| Compound | System | Theory | Remark | Surface stress fxx (x along the 7.33 Å cell edge, tensile > 0) [N/m] | Tension-positive surface stress at right angles to the cell's 7.33 Å side [N/m] | Magnitude of the surface shear stress along the 7.33 Å cell edge [N/m] |
|---|---|---|---|---|---|---|
| free-standing (111) slab of monoclinic (P21/c) ZrO2 with 6 cation layers | clean surface | r2SCAN+rVV10 | not checked against measurements | 4.40 | 1.79 | 1.36 |